Calculated properties

## amorphous InGaZnO4, O atom (bonded to 1 In, 1 Ga and 2 Zn; 3.24 Å from the defect) at interstitial H (charge -1; as H on metal; nearest metals Zn at 1.6 Å, In at 1.9 Å, Zn at 2.6 Å, Ga at 3.0 Å and In at 3.3 Å)
DFT-r2SCAN results
remark: not checked against measurements; a learned potential made the glass; usually not the lowest form at this charge; without the cell's charged background, about 0.2 eV higher per unit of positive charge; with the core hole its sign may differ
O 1s BE shift (initial state only) vs. mean O BE of the defect-free film: -0.46 eV
O 1s binding energy shift without final-state effects, relative to the same atom in the absence of the defect: -0.29 eV